First-principles data

Compound & Space group & System & Theory & Remark & Result \\
\hline
Sn$_{2}$Co$_{21}$B$_{6}$ & Fm$\bar{3}$m, #225 & neutral B-site vacancy, B-rich & r²SCAN & - & unrelaxed formation energy 1.97 eV; change of net moment 2.4 μB \\
YSe$_{2}$H & Pmn2$_{1}$, #31 & - & r2SCAN+rVV10 & - & layer thickness between outermost nuclei 6.69 Å; layer spacing in the crystal 8.25 Å; shortest contact between layers 3.06 Å \\
AlBiF$_{6}$ & R$\bar{3}$, #148 & (11$\bar{2}$0) facet, outermost layer F, subsurface 2 F, from the bulk band edges & r²SCAN & - & ionization energy 9.10 eV \\
ScAg2 & I4/mmm & (110) surface, ending in ScAg2 over ScAg2 & r²SCAN & - & outer atoms move out from slab middle (Sc) 0.02 Å; outer atoms move out from slab middle (Ag) -0.07 Å \\
Mg$_{2}$MnP$_{2}$O$_{8}$ & P2$_{1}$/c, #14 & (13$\bar{1}$) facet, outermost layer O, subsurface O, O and O & r2SCAN+U & - & moment within spheres of topmost atoms (Mn) 4.02 μB \\
ordoñezite (zinc antimonate) & - & N-on-O substitution, site 4f at 0.31 0.31 0 & HSE & - & transition level above valence band (+3/+2) 0.35 eV; transition level below conduction band (+3/+2) 2.41 eV; transition level above valence band (0/-1) 2.40 eV; transition level below conduction band (0/-1) 0.37 eV \\
B2 AlPd & Pm$\bar{3}$m, #221 & (100) facet, outermost layer Pd, subsurface Al and, on the other side, outermost layer Al, subsurface Pd & r²SCAN & - & mean surface energy 2.01 J/m²; mean tensile surface stress averaged over directions 1.7 N/m \\
Al$_{0.508}$Pd$_{0.492}$ & Fm$\bar{3}$m, #225 & random solid solution & r²SCAN & - & volume 14.8 Å³/atom \\
silver indium tungstate (AgInW$_{2}$O$_{8}$) & P2/c, #13 & native O interstitial, in the growth that favours it most & r2SCAN with HSE06 band edges & further charges may be stable & formation energy with Fermi level at valence band top (charge +2) 1.36 eV; formation energy with Fermi level at valence band top (charge +1) 2.04 eV; formation energy with Fermi level at valence band top (charge 0) 2.59 eV; formation energy with Fermi level at valence band top (charge -1) 4.67 eV; formation energy with Fermi level at valence band top (charge -2) 6.67 eV \\
Ni$_{2}$La$_{3}$As$_{2}$N$_{3}$ & I4/mmm, #139 & (101) facet, outermost layer N, subsurface La and N & r²SCAN & - & work function 3.35 eV \\
ordered CdTe$_{0.75}$Se$_{0.25}$ & Pmm2, #25 & (010) facet, outermost layer CdSe, subsurface CdTe, from the bulk band edges & HSE & - & electron affinity 4.36 eV \\
Ba2InRuO6 & Fm-3m & (100) surface, ending in InRuO4 over O, from the bulk band edges & HSE & - & ionization energy 6.41 eV \\
ErCo2B2 & I4/mmm & (103) surface, ending in Co over B & r²SCAN & - & work function 3.97 eV \\
Cs2CrH4F10 & P21/c & (011) surface, ending in HF (out of CsH2F) over HF2, CsH (out of CsH2F) and F & r2SCAN+U & - & moment within spheres of topmost atoms (Cr) 1.61 μB \\
thallium antimony telluride (TlSbTe$_{2}$) & R$\bar{3}$m, #166 & (10$\bar{1}$1) facet, outermost layer a half layer of Sb, subsurface Te & r2SCAN+rVV10 & - & calculated gap at face 0.20 eV \\
VBa$_{2}$O$_{4}$ & P2$_{1}$/c, #14 & neutral Ba-site vacancy, site 4e at 0.32 0.66 0.58, Ba-rich & r2SCAN+U & - & formation energy 2.47 eV \\